single Cu atom adsorbed on a pseudomorphic Ag bilayer on Mo(110) | GGA-PBEsol (remark: not checked against measurements; probably depends on the cell's size; the added element's arrangement is assumed) | hopping diffusion barrier in the easiest direction: 0.332 eV
lone Cu adatom on an Mn-doped Cu(100) surface (1/4 of top-layer sites substituted) | r2SCAN+rVV10 (remark: not checked against measurements; the added element's arrangement is assumed) | hopping diffusion barrier in the easiest direction: 0.629 eV | barrier for exchange with a surface atom: 0.955 eV